Calculated properties

We ran r²SCAN on the (011) surface of Li2SnS3 (C2/c) and found that its surface energy is 0.47 J/m².
We ran r²SCAN on a TiCr2Ni9(114) slab (I4/mmm, #139) and found that its surface energy is 2.47 J/m².